Calculated properties

## Al₅BN₆ (P3m1)
r²SCAN results
volume: 9.7 Å³ per atom

## VMn₂ (P6₃/mmc)
LDA results
remark: doubtful: the average over energy may be far from the value at the Fermi level itself, and can even change the other way
density of states within about 0.4 eV of the Fermi level: 1.477 states/eV per atom

## RuIrCo2 (C2/m)
GGA-PBE results
remark: doubtful
magnetic moment: 0.63 μB per atom

## MgCdGa₄O₈ (F4̄3m)
MACE-MPA-0 (machine-learned potential) results
shear modulus (Hill average): 62.14 GPa
Young's modulus (Hill average): 164.4 GPa
elastic constant C11: 200.5 GPa
elastic constant C12: 131.8 GPa
elastic constant C44: 92.37 GPa
Poisson's ratio (Hill average): 0.323

## W₃MoSe₂Te₆ (Pm)
r²SCAN+D3(BJ) results
density of states within about 0.4 eV of the Fermi level: 0.229 states/eV per atom

## Li₅TaO₅ (C2/m), +0.75% uniaxial strain along [100]
GGA-PBE results
longest distance from O to its first shell of neighbours: 2.148 Å
mean transverse strain: -0.124 %

## Bi₂O₂Se (I4/mmm), at 4.5 GPa
GW (G0W0 from PBE) results
theoretical smallest direct gap: 2.099 eV

## MgCr₂Te₄ (Fd3̄m), at 5 GPa
CHGNet 0.3.0 (machine-learned potential) results
bulk modulus: 113 GPa

## Pb₂HfTiO₆ (R3m)
GGA-PBEsol results
electron effective mass: 1.18 electron masses

## BaCrSb₂ (I4/mmm), -1.5% uniaxial strain along [001]
GGA-PBEsol results
lattice constant a: 4.331 Å
lattice constant c: 24.21 Å
density: 6.330 g/cm³
mean distance to the nearest neighbour: 2.980 Å
shortest distance from Cr to its first shell of neighbours: 2.691 Å
longest distance from Cr to its first shell of neighbours: 3.063 Å

## ordered Ga₁.₅Al₀.₅O₃ (Cm)
GGA-PBEsol results
remark: doubtful
hole mass (harmonic mean over directions): 3.175 m_e

## ordered InTe₀.₅Se₀.₅ (Cm), -1.6% uniaxial strain along [100]
PBE+D3(BJ) results
longest distance from In to its first shell of neighbours: 2.843 Å
mean transverse strain: 0.453 %

## PtAu (P4/mmm), -1% biaxial strain in the (110) plane
GGA-PBE results
volume: 16.7 Å³ per atom

## Sr₃MgPtO₆ (R3̄c), +1.6% uniaxial strain along [1-100]
revPBE results
theoretical band gap: 2.83 eV

## Ti6BC3 (Amm2)
LDA results
density of states within about 0.2 eV of the Fermi level: 0.742 states/eV per atom

## La₃TiBi₂O₉ (Cmmm)
r²SCAN results
formation energy: -2.42 eV per atom